Compound & Symmetry & Case & Theory & Remark & Result \\
\hline
Cu2 Ni1 Rh1 & I$\bar{4}$m2, No. 119 & (100) slab, 5.5 Å film & r2SCAN & - & N(E) within ~0.2 eV of E$_{F}$ 0.882 states/eV per atom; spin polarization near the Fermi level -69.94 %; maximum atom-resolved spin moment 1.006 Bohr magnetons \\
Se & Pm$\bar{3}$m, No. 221 & (111) slab, 6.4 Å film & HSE06 & - & N(E) within ~0.2 eV of E$_{F}$ 0.468 states/eV per atom \\
C2 Cr1 Nb2 W1 & P4mm, No. 99 & (110) slab, 4.4 Å film & HISS & - & workfunction 4.19 eV \\
Ga2 Mg1 Te4 & R$\bar{3}$m, No. 166 & ultrathin sheet, 1 layer & HSE06+D3 & - & cleaving energy 0.18 J/m² \\
Cu1 In3 & P2$_{1}$/m, No. 11 & (010) slab, 11.8 Å film & PBEsol & - & E$_{surf}$ 0.75 J/m² \\
Rh1 Sc3 & Pnma, No. 62 & - & PBEsol & without LO-TO splitting & highest-frequency Γ mode without LO–TO splitting 271 1/cm \\
Cl6 La1 Na3 & R$\bar{3}$, No. 148 & (10$\bar{1}$0) slab, 8.1 Å film & mBEEF & - & VBM depth below vacuum 7.49 eV \\
Ga3 Rh4 Sn1 Sr2 & P$\bar{4}$m2, No. 115 & neutral Sn-on-Ga antisite (SnGa) (5-fold site), 30-atom cell & r2SCAN & - & N(E) within ~0.4 eV of E$_{F}$ 0.432 states/eV per atom \\
Mn2 Pt5 Zn1 & Pbam, No. 55 & (100) slab, 5.4 Å film & PBEsol & doubtful & N(E) within ~0.2 eV of E$_{F}$ 0.736 states/eV per atom \\
Hg1 S3 Se1 Zn3 & R3m, No. 160 & (11$\bar{2}$0) slab, 9.8 Å film & PBEsol & - & electron affinity 4.27 eV \\
MnPt2Se6 & C2/m & - & HSEsol & - & maximum atom-resolved spin moment 3.737 Bohr magnetons \\
Co1 Pd3 & C2/m, No. 12 & - & EAM (force field) & - & mean atomic volume 14.0 Å³/atom \\